Q: What does r²SCAN give for a pair made of a La atom occupying a Hf lattice site and an interstitial Cu atom (La_Hf–Cu_i) in m-HfO2 (total spin moment of 0 μB in the +2 charge state and 1 μB in the +1 charge state, with a metastable structure in the +1 charge state) (remark: from an extrapolated curve; such barriers missed their lab check, and real ones can be far lower)?
A: The classical electron-capture energy barrier from the crossing of the configuration-coordinate curves, initial charge +2 is 2.10 eV.